amorphous HfO2 with 6.7 OH/nm², reaction O-H* + MoCl5 → O-MoCl4* + HCl at a full inhibitor layer of trimethoxy(propyl)silane (bound by Si(nPr)(OMe)3 + H* → SiC5H13O2* + CH4O; 2.5 per nm²), slab cell with a surface area of 1.19 nm² by HSE06-D3(BJ)//r2SCAN+rVV10 (remark: not checked against measurements; from a constrained structure, not a true saddle; one patch of a glass that a learned potential made; the true top may be higher) → transition-state energy (relative to the separated reactants) 1.03 eV, shift of the transition-state energy by the inhibitor (inhibited less uninhibited surface, each at its best site) 3.39 eV
bare Ru(10-10), reaction RuO4 → RuO3* + O*, 0.92 nm² cell by r2SCAN+rVV10 (remark: this method missed its lab check on barriers; a higher saddle may lie on the way; other bonds change too; r2SCAN+rVV10's magnetism here may be an artefact) → transition-state energy (relative to the separated reactants) -7.16 eV
clean tungsten (110) surface, reaction Mo(cht)(CO)3 → Mo(cht)(CO)2* + CO* (Mo(cht)(CO)3 = tricarbonyl(cycloheptatriene)molybdenum) at a full inhibitor layer of aniline (bound by aniline → C6H6N* + ½ H2; 2.7 per nm²), slab cell with a surface area of 1.48 nm² by r2SCAN+rVV10 (remark: not checked against measurements; from a constrained structure, not a true saddle) → transition-state energy (relative to the separated reactants) -0.81 eV, shift of the transition-state energy by the inhibitor (inhibited less uninhibited surface, each at its best site) 5.26 eV